double perovskite La$_2$MgTiO$_6$; HSE06; birefringence at 193 nm from the HSE06 band structure 0.081; index of refraction at λ = 193 nm (HSE06) 2.39